First-principles data

According to hybrid DFT (HSE06), Cs2PdTe2 [Immm] has a theoretical band gap of 1.30 eV.
At the HSE06+D3(BJ) level, a 2D form of S4TaW [#59] (N = 2 layers) shows a theoretical band gap of 0.00 eV.
According to HSEsol, MoPdTa2(110) surface [#123] (thickness t = 9.1 Å) has a theoretical band gap of 0.00 eV.
At the HISS level, AsHfP(100) surface [#129] (thickness t = 14.3 Å) shows a theoretical band gap of 0.00 eV.
According to HSE03, AlCu2Hf(10-10) surface [#194] (thickness t = 7.2 Å) has a theoretical band gap of 0.00 eV.
At the TASK level, N3NbSr2(001) surface [#15] (thickness t = 18.7 Å) shows a theoretical band gap of 2.93 eV.
At the hybrid DFT (HSE06) level, F6LiRbRu(11-20) surface [#149] (thickness t = 5.3 Å) (remark: doubtful: the run may have ended in a false, metastable or unconverged electronic or spin state) shows a theoretical band gap of 2.58 eV.
According to hybrid DFT (HSE06), AgAuMn(110) surface [#107] (thickness t = 7.1 Å) has a theoretical band gap of 0.00 eV.
According to DFT (PBEsol), the (11-20) surface of CaYPt4Sn2 [P-6m2] (11.3 Å film) has a theoretical band gap of 0.00 eV.
At the hybrid DFT (HSE06) level, Al2Ga2NP3(010) surface [#8] (thickness t = 3.7 Å) shows a theoretical band gap of 3.24 eV.
According to HISS+SOC, InNOZn [#26] has a theoretical band gap of 1.84 eV.
At the DFT (PBEsol) level, C4HfNb2V(100) surface [#139] (thickness t = 6.6 Å) shows a theoretical band gap of 0.00 eV.